According to DFT-HSE06, the Pt_Cd defect in ordered Mg0.75Cd0.25Te (No. 215) (ordered alloy) (remark: spin-orbit coupling matters here, and is left out; less sure for a partly filled d or f shell; the host's gap may be too narrow) has a (+/0) CTL above the VBM of 0.57 eV, a (+/0) CTL below the CBM of 2.18 eV, a (0/-) CTL above the VBM of 1.55 eV, a (0/-) CTL below the CBM of 1.21 eV, a (-/2-) CTL above the VBM of 2.39 eV and a (-/2-) CTL below the CBM of 0.36 eV.
At the DD-r2SCAN level, a Sc_Al-S_N pair in AlN (lowest formation energy configuration for each q) (remark: not checked against measurements) shows a (+/0) CTL above the VBM of 5.44 eV, a pressure derivative of the (+1/0) level position above the valence-band maximum of 8 meV/GPa and a pressure coefficient of the depth of the (+1/0) charge transition level below the conduction band edge of 36 meV/GPa.
According to PBEsol on r2SCAN geometries, one W interstitial in FSG (SiOF) with 7% F (energetically preferred site of each cell, arithmetic mean over cells) (remark: not checked against measurements; the glass is a bond-switching model) has a (3+/2+) CTL above the VBM of 0.52 eV and a (2+/+) CTL above the VBM of 1.66 eV.
According to DFT-r2SCAN, Cd on Ga's site next to Cd on Ga's site in wurtzite GaN (P63mc) (net spin 1 μB at charge -1 and 0 μB at charge -2) (remark: the pair isn't bound at some charges; this method missed its lab check) has a (-/2-) CTL above the VBM of 0.98 eV and a (-/2-) CTL below the CBM of 1.39 eV.
At the r2SCAN with HSE06 band edges level, the Pt_Ti defect in tetragonal BaTiO3 (remark: the perfect host is probably unstable at 0 K; spin-orbit coupling matters here, and is left out; less sure for a partly filled d or f shell; a charge may not be stable; the host's gap is unsure) shows a (2+/+) CTL above the VBM of 0.78 eV, a (2+/+) CTL below the CBM of 2.52 eV, a (+/0) CTL above the VBM of 0.90 eV, a (+/0) CTL below the CBM of 2.41 eV, a (0/-) CTL above the VBM of 2.55 eV and a (0/-) CTL below the CBM of 0.76 eV.
According to r2SCAN+rVV10 with HSE06 band edges, the C_i defect in rhombohedral MoS2 (remark: a lower state may be missing) has a (0/-) CTL above the VBM of 0.58 eV, a (0/-) CTL below the CBM of 0.84 eV, a (-/2-) CTL above the VBM of 1.06 eV and a (-/2-) CTL below the CBM of 0.36 eV.
According to DFT-r2SCAN, a vacancy of O next to a vacancy of O in HfZrO4 (Pc) (on the O site with 2 Hf + 1 Zr neighbours at a mean 2.11 Å and the O site with 2 Hf + 2 Zr neighbours at a mean 2.19 Å, net spin 0 μB at charge -2 and 1 μB at charge -3) (remark: one charge is never the lowest (negative U); one charge would lose its carrier to a band; this method missed its lab check) has a (2-/3-) CTL above the VBM of 4.52 eV and a (2-/3-) CTL below the CBM of -0.05 eV.
According to PBEsol on r2SCAN geometries, an Bi atom inserted into amorphous La2O3 (energetically preferred site of each cell, arithmetic mean over cells) (remark: not checked against measurements; a learned potential made the glass; this method may prefer other sites) has a (3+/+) CTL above the VBM of 1.44 eV and a (+/-) CTL above the VBM of 1.96 eV.
At the DFT-r2SCAN level, B on C's site next to Cl on C's site in 4H-SiC (P63mc) (in its lowest form at each charge) (remark: its two charges lie on unlike sites or axes; not checked against measurements) shows a (+/0) CTL above the VBM of 1.95 eV, a pressure derivative of the (+1/0) level position above the valence-band maximum of 4 meV/GPa and a pressure coefficient of the depth of the (+1/0) charge transition level below the conduction band edge of -1 meV/GPa.
At the DFT-r2SCAN level, Ir on Ga's site in zinc-blende GaAs (F-43m) (in its lowest form at each charge) (remark: the spin is unsure) shows a (+/0) CTL above the VBM of 0.40 eV, a pressure derivative of the (+1/0) level position above the valence-band maximum of -4 meV/GPa and a pressure coefficient of the depth of the (+1/0) charge transition level below the conduction band edge of 114 meV/GPa.
According to G₀W₀@r2SCAN + r2SCAN relaxation energies, the Nb_Si defect in zincblende Ge0.5Si0.5 (remark: less sure for a partly filled d or f shell; not converged with the cell's size; not checked against measurements) has a (+/0) CTL above the VBM of 0.27 eV.
At the DD-r2SCAN level, the Li_C defect in C (No. 227) (M_tot = 2 μ_B at q = -1, M_tot = 1 μ_B at q = -2) shows a (-/2-) CTL above the VBM of 3.44 eV and a (-/2-) CTL below the CBM of 2.15 eV.
At the r2SCAN+rVV10 with HSE06 band edges level, interstitial Co in stibnite Sb2S3 (Pnma) (remark: a lower state may be missing; less sure for a partly filled d or f shell) shows a (2+/+) CTL above the VBM of 0.89 eV, a (2+/+) CTL below the CBM of 0.94 eV, a (+/3-) CTL above the VBM of 1.33 eV and a (+/3-) CTL below the CBM of 0.50 eV.
According to DD-RSH-CAM, Ce on Al's site in ScAl7N8 (Cm) (an ordered alloy, on the 2a site with 4 N neighbours at a mean 1.91 Å) (remark: less sure for a partly filled d or f shell; not checked against measurements) has a (+/0) CTL above the VBM of 3.08 eV, a (+/0) CTL below the CBM of 2.92 eV, a (0/-) CTL above the VBM of 5.67 eV and a (0/-) CTL below the CBM of 0.33 eV.
According to HISS, a P_Si-Mg_Si pair in alpha-quartz SiO2 (M_tot = 1 μ_B at q = 0, M_tot = 0 μ_B at q = -1) (remark: this method missed its lab check) has a (0/-) CTL above the VBM of 2.88 eV and a (0/-) CTL below the CBM of 6.10 eV.
According to DFT-r2SCAN, an extra Rh atom in amorphous Si2N2O (mean over cells' lowest sites) (remark: not checked against measurements; a learned potential made the glass; the guest binds to a flaw of the glass in some cells) has a (2+/+) CTL above the VBM of 0.04 eV, a (+/0) CTL above the VBM of 0.71 eV and a (0/-) CTL above the VBM of 1.66 eV.